PdZn in contact with ZnO(000-1) was studied in r²SCAN, where its γ_int equals 1.14 J m⁻².
a-Sr0.7Nb0.3O1.45 deposited on GaN was studied in r2SCAN with hybrid band edges (remark: a learned potential made the glass; this method failed a lab check: barrier for electrons), where its conduction band discontinuity (Sr0.7Nb0.3O1.45 minus GaN) equals 1.413 eV.
Within HSE06 with r2SCAN's spin-orbit shift, a PdS2/MoSe2 heterobilayer is found to have a calculated band gap E_g of MoSe2 of 1.795 eV and a calculated band gap E_g of PdS2 of 2.214 eV.
Within r²SCAN, LaZn in contact with BP(001) is found to have a γ_int of -0.66 J m⁻².
Within r²SCAN, LaZn4 on GaN(10-10) is found to have a γ_int of 0.69 J m⁻².
ZrW2 on AlGaN2(0001) was studied in r2SCAN with HSE06 band edges (remark: this method failed its lab check), where its electron Schottky barrier equals 0.90 eV and its hole Schottky barrier equals 3.28 eV.
Within r2SCAN+rVV10, a WSSe/GaTe heterobilayer is found to have a binding energy between the layers of 14.51 meV Å⁻², a d_int of 3.735 Å and an interfacial dipole of 0.008 eV.
Within r2SCAN+rVV10, Ni(111) on SnO(001) (litharge structure) is found to have a metal–substrate distance of 2.21 Å.
CuCl(100) (F-43m) on a ZnSiAs2(100) (I-42d) substrate, coincidence cell 3 was studied in HSE (remark: this method missed its lab check), where its VBO (CuCl relative to ZnSiAs2) equals 0.28 eV and its CBO (CuCl relative to ZnSiAs2) equals 0.94 eV.
Within r2SCAN+rVV10 with dielectric-dependent hybrid r2SCAN band edges, GaP(110) (F-43m) on an AgAlS2(110) (I-42d) substrate (remark: this method missed its lab check) is found to have a VBO (GaP relative to AgAlS2) of 1.34 eV and a CBO (GaP relative to AgAlS2) of -0.16 eV.
Within r²SCAN, Pt3Si on GaN(000-1) is found to have a γ_int of 1.22 J m⁻².
Within r2SCAN+rVV10, Fm-3m Rb2SnCl6(111) on I41/amd CaCrO4(100) is found to have a work of separation W_sep of 0.41 J m⁻², a minimum atom–atom distance between film and substrate of 2.79 Å and an interfacial dipole of -0.68 eV.
a Ru(0001) coating on LaScO3(001) was studied in r2SCAN+rVV10 (remark: this method failed a lab check: a work of adhesion's change between two substrates), where its work of separation W_sep equals 1.74 J m⁻², its W_ad (capped at 2γ_metal) equals 1.74 J m⁻² and its Young's contact angle equals 118 °.
Within r2SCAN+rVV10, a TiN(001) coating on Ti2N(110) is found to have a work of separation W_sep of 2.14 J m⁻², a W_ad (capped at 2γ_metal) of 2.14 J m⁻², a Young's contact angle of 78 ° and a metal–substrate distance of 2.01 Å.
the Pd(100)/1L PtSe2 contact was studied in r2SCAN+rVV10 with HSE06 band edges (remark: this method failed a lab check: a barrier's change between two contacts, against spectra), where its electron Schottky barrier equals 1.111 eV and its hole Schottky barrier equals 0.63 eV.
Within r2SCAN+rVV10, Te(10-10) (P3121) on top of BeO(11-20) (P63mc) is found to have a work of separation W_sep of 0.27 J m⁻², a minimum atom–atom distance between film and substrate of 3.13 Å and an interfacial dipole of -0.13 eV.